Simulation summary

Formula & Space group & Theory & Result \\
\hline
Ag2ZnSiSe2Te2 & C2 & HSE & density 5.524 g/cm3; average nearest-neighbor distance 2.476 angstrom; a 13.97 angstrom; b-axis length 5.851 angstrom; unit-cell parameter c 5.813 angstrom; lattice parameter β (conventional cell) 114.0 ° \\
triclinic MnCuCl$_{3}$I & P1, no. 1 & GGA-PBEsol & density 3.316 g/cm3; average nearest-neighbor distance 2.281 angstrom; a 6.014 angstrom; b-axis length 6.042 angstrom; unit-cell parameter c 6.301 angstrom; average of the 3 shortest interatomic distances from the Mn site 2.226 angstrom \\